Compound  Symmetry  Case  Method  Remark  Result
Ga2NAs  P-4m2  -  GGA-PBEsol  -  ΔEf -0.15 eV/atom
Ga5AlN6  P3m1  -  r²SCAN  -  mh* (harmonic average over directions) 0.558 mₑ
ordered W0.5Mo0.5  Cmme  -1% (010) biaxial strain  MACE-MPA-0 (machine-learned potential)  -  atomic volume 15.7 A^3/atom
KGaOSe  Pmm2  -  MACE-MPA-0 (machine-learned potential)  -  lowest Γ-point phonon frequency excluding acoustic modes (imaginary reported as negative) 53.15 1/cm
CdBe4S3Se2  R3m  -  r²SCAN  -  ΔEf -0.97 eV/atom
GeSSe  -  2D sheet, under an in-plane biaxial strain of +2%  HSE06+D3(BJ)  doubtful  CBM depth below vacuum 5.80 eV
Hf3Si3N8  R3  -  revPBE  -  electron effective mass 1.00 mₑ
RhCo  P3m1  P3m1 order with 12% unlike pairs  MACE-MPA-0 (machine-learned potential)  -  ΔEf 0.07 eV/atom
ordered Ga0.5Al0.5P0.25Sb0.75  P-4m2  -  MACE-MPA-0 (machine-learned potential)  without LO-TO splitting  maximum zone-center phonon frequency (no LO-TO splitting) 312 1/cm
Cd2HgS2Se  P3m1  -  MACE-MPA-0 (machine-learned potential)  -  arithmetic mean of the Voigt and Reuss shear moduli 12.85 GPa; Hill Young's modulus EH 35.25 GPa; elastic constant C11 68.08 GPa; elastic constant C12 36.22 GPa; elastic constant C13 32.32 GPa; elastic constant C33 73.30 GPa
HfSn3O8  Cmmm  at 4.5 GPa  GGA-PBEsol  -  electron effective mass 0.21 mₑ
ordered Mg0.5Zn0.5O  R3m  +2.4% (0001) biaxial strain  r²SCAN  -  total energy per atom referenced to zero strain 11.01 meV atom⁻¹; average in-plane stress (tensile positive) 6.081 GPa
Ti2Sn3O10  P42/mnm  -  HSE  -  calculated direct band gap 3.383 eV
ordered In0.5Ga0.25Al0.25P  P3m1  P3m1 chemical order, 40% hetero-pairs  DFT-LDA  doubtful: it includes the strain energy of another functional's geometry  energy per atom referenced to the P3m1-ordered phase with 20% unlike pairs -1.206 meV atom⁻¹
TaMo3SeTe7  -  2D sheet  GGA-PBEsol  -  DOS within ~0.2 eV of EF 0.324 states/eV per atom
Th2SbN2  I4/mmm  (001) plane strained biaxially by -3%, remaining dimensions unchanged  CHGNet 0.3.0 (machine-learned potential)  -  lowest Γ-point phonon frequency excluding acoustic modes (imaginary reported as negative) 29.31 1/cm